DFT results

At the PBE level, Cd5Mg in P-62m (remark: doubtful: it includes the strain energy of another functional's geometry) shows an energy of mixing from Cd and Mg in the P63/mmc structure of -40.81 meV/atom. At the PBEsol level, MgCd in Amm2 (remark: doubtful: the cell and its end members may not have kept one structure) shows an energy of mixing from Cd and Mg in the P63/mmc structure of -99.75 meV/atom.